We ran r²SCAN+rVV10 on Pt2HfS6 (C2/m) and found that its formation energy is -0.85 eV/atom.
We ran r²SCAN on orthorhombic MnCoSn (Pmmn) (spin polarization neglected) and found that its formation energy is 0.56 eV/atom.
When cubic Ni6CrO8 (Fm-3m) is calculated with r²SCAN+U+rVV10, the formation energy is -1.35 eV/atom.
When monoclinic SrBi2O4 (C2/m) is calculated with r²SCANh, the formation energy is -1.83 eV/atom.